Computed values

CuCdPtTiO6 (P222_1, No. 17) by r2SCAN+rVV10 → crystal density 7.69 g/cm^3, ΔE vs. competing phases 22 meV atom⁻¹, E_coh 5.02 eV atom⁻¹